Calculated properties

r2SCAN predicts that orthorhombic ordered Nb₀.₅Ta₁.₅Si (Fmm2) has a ρ(300 K) of 39 μΩ cm.
r2SCAN predicts that trigonal ordered In₀.₂₅Ga₀.₇₅P (P3m1) (-1.2% biaxial strain in the (10-10) plane) has a calculated smallest direct gap of 1.143 eV.
EAM (force field) gives B2 CoAl (+3% biaxial strain in the (111) plane, other dimensions held) a lowest optical phonon frequency at Γ (imaginary shown as negative) of 236.1 cm^-1.
r2SCAN gives FeB2 (Pmmn) (remark: without LO-TO splitting) a highest phonon wavenumber at q = 0 (without LO–TO splitting) of 854 cm^-1.
r2SCAN gives orthorhombic In₆NPSb₄ (Pmm2) a lattice parameter along the a axis of 4.366 angstrom, a lattice constant b of 13.26 angstrom, a c-axis length of 6.110 angstrom, a density of 5.733 g/cm³, a mean nearest-neighbour distance of 2.528 angstrom and a mean nearest-neighbour distance of In of 2.405 angstrom.
N12 predicts that rhombohedral HfMoWC₂ (R3m) has a mean atomic volume of 12 A^3/atom.
SOGGA predicts that tetragonal ZrNiCuSi₂ (I-4m2) has an incompressibility of 178 GPa.
HSE06 predicts that orthorhombic Ba₂PdCuP₂ (Amm2) has a mean atomic volume of 24 A^3/atom.